Mo (#229), unsupported 2.9-nm-thick nanosheet with (110) faces, made, 13 layers of atoms, upper face decorated with ordered hydrogen adatoms at an areal density of 7.1 nm⁻² by PBEsol on rescaled r2SCAN geometries (remark: not checked against measurements) -> [E(slab + n H) − E(slab) − (n/2) E(H2)]/n without ZPE -0.89 eV
freestanding ZrO2 membrane with (-111) faces and 6 cation layers, derived from the monoclinic P21/c polymorph, bare, doped with 2 N for O and 1 O vacancy per 44 Å² cell, dopants in the outermost cation layer by LDA on r2SCAN+rVV10 geometries (remark: the same calculation in r2SCAN+rVV10 missed its lab check) -> seg. energy w.r.t. film centre (negative = favourable) -0.535 eV per N
ZnO, Cu-on-Zn substitution complexed with a Zn-site vacancy, charge 0, spin 3/2, about C1 symmetry, nucleus: Zn with 4 O at 1.94 to 2.01 Å, 4.57 Å from the atom with the most spin by DD-PBE0 on HSE06 geometries (remark: sensitive to the k-mesh) -> ⁶⁷Zn electric quadrupole coupling e²qQ/h 17.0 MHz, atomic spin population (Voronoi partitioning) 0.006 electrons
the reaction SiHF* → SiF* + H* on W(110) by RPBE//rev-vdW-DF2 -> forward barrier Ea,fwd, referenced to the adsorbed reactant 0.03 eV
acac* → CH3C(O)CHC(CH2)O* + H* on the Ru(0001) surface, acac: acetylacetonate by harmonic transition-state theory on rev-vdW-DF2 (remark: this method missed its lab check on barriers) -> log10 of the rate constant of the forward reaction in s⁻¹ at 200 °C 12.0, log10 of the rate constant of the forward reaction in s⁻¹ at 300 °C 12.2, log10 of the rate constant of the forward reaction in s⁻¹ at 400 °C 12.4, base-10 logarithm of the per-site reverse rate constant in s⁻¹ at 300 °C and unit coverages 6.5
first transition state in the aqueous cleavage of the Si-N bond of Si(NH2)3-NH2 (a cluster model of silicon nitride) by HO2⁻ (keeping its O-O bond), 3 further explicit waters, etchant at 1 mol/L, associative path; at this point: Si-O forms by B3LYP-D4/C-PCM -> r(Si–N_leaving) 1.723 Å, magnitude of the imaginary vibrational frequency 148 cm⁻¹, length of the forming Si–O bond 2.448 Å, angle between the incoming and leaving groups at the reaction center 78 deg
ZnInGaO4 (#160), K interstitial by DD-RSH-CAM -> nearest-neighbour K–O distance, charge state +1 2.27 Å
OH-terminated SiO2(101) (α-cristobalite, single silanols, 4.9 OH nm⁻²), etch step (*O)3SiH + HCl(g) → (*O)2SiHCl + *OH (HCl breaking the Si-O back bond), in-plane cell area of 1.63 nm² by HSE06-D3(BJ)//r2SCAN+rVV10 with a ωB97M-V cluster correction (remark: r2SCAN+rVV10 missed its lab check on barriers) -> intrinsic activation barrier (referenced to the adsorbed reactants) 1.54 eV, TS energy relative to isolated reactants 1.06 eV, reverse activation energy 0.41 eV
bare Cu(111) slab, AlCl3 adsorbed on a full inhibitor layer of butanethiol (bound by BuSH → C4H9S* + ½ H2; 6.1 per nm²), supercell area of 1.48 nm² by transition-state theory on r2SCAN+rVV10 (remark: not checked against measurements; with estimated vibrations) -> log10 of the rate constant for non-dissociative desorption in s⁻¹ at 150 °C 12.5
ordered Hf0.5Zr0.5O2 (#4), In-on-Hf substitution, ordered alloy by DD-RSH-CAM (remark: this method missed its lab check) -> highest stable defect charge state 1 e, lowest stable charge state -1 e
Y_Hf–V_O complex at the 180° (010) domain wall in orthorhombic Pca2_1 Hf0.5Zr0.5O2, with the tetragonal pattern reversed and the polar layers in register, which is locally Pbca, cations ordered in planes that alternate along c, charge +1, defect at (0, 0, 0) and (-0.25, -0.25, 0.25) of the non-polar parent's cell, 3-fold O site, one defect per 53 Å² of wall by PBEsol on r2SCAN+rVV10 geometries (remark: not checked against measurements; uncorrected for its images' field, which can attract the wall; the defect changes its form as the wall passes) -> absolute difference in defect energy between the two domains 0.000 eV
a free-standing (01-12) film of 8 cation layers cut from α (corundum, R-3c) Al2O3, indexed on a 4.8 × 4.8 × 13.0 Å cell, at +2% biaxial strain, bare by r2SCAN+rVV10 (remark: not checked against measurements) -> average bond distance in metal layer 1 counting inward from the surface (mean of top and bottom) 1.866 Å, average bond distance in metal layer 2 counting inward from the surface (mean of top and bottom) 1.923 Å, average bond distance in metal layer 3 counting inward from the surface (mean of top and bottom) 1.902 Å, average bond distance in metal layer 4 counting inward from the surface (mean of top and bottom) 1.915 Å
TiSi2 (#63), antisite mixing between the sublattices, long-range atomic order 0.91, ordered limit 1, random limit 0 by r2SCAN on PBEsol geometries -> density of states at the Fermi level 0.30 states/(eV atom), per-atom energy increase over the pristine crystal 0.098 eV per atom
an extra Rh atom in hydrogenated amorphous silicon carbide (SiC:H) with 42% H, mean over cells' lowest sites by DD-PBE0 on r2SCAN geometries (remark: not checked against measurements; the glass is a bond-switching model; charge or spin leaves the guest in some cells) -> ε(0/1+) − Ev 1.70 eV, ε(1-/0) − Ev 2.03 eV
AlAs (#216), 90° Shockley partials, Burgers vector 1/6⟨112⟩, line along ⟨110⟩, glide plane (111), core structure: glide set, with the double-period reconstruction, dipole array with cores 20 Å apart by r2SCAN (remark: not checked against measurements) -> smallest bond angle in the arsenic-core dislocation structure 94 deg, widest bond angle at the arsenic core 133 deg, lower bound of the signed atomic volume change (Voronoi, vs. bulk) at the arsenic core -6.1 %, maximum change in atomic Voronoi volume relative to bulk at the As core 6.3 %
an adlayer of atomic P on Si-terminated Mo5Si3(110), 1.01 nm² cell by r2SCAN+rVV10//rev-vdW-DF2 (remark: not checked against measurements; lies above a mixture of thinner and denser layers in rev-vdW-DF2) -> E_form per adsorbate (mean, 9.9 nm⁻², reference states PH3(g), H2(g)) -0.65 eV